{"compound": "Sn4Hg2S3Te3", "space_group": "No. 6", "system": "P = 2 GPa", "method": "HSE", "distance from Hg to its farthest first-shell neighbor [Å]": 2.491, "relative volume change [%]": -4.502}
{"compound": "Fe2Co", "space_group": "No. 164", "system": "(0001) biaxial strain, ε = -1.2%", "method": "r²SCAN", "net magnetic moment μ [μ_B/atom]": 2.44}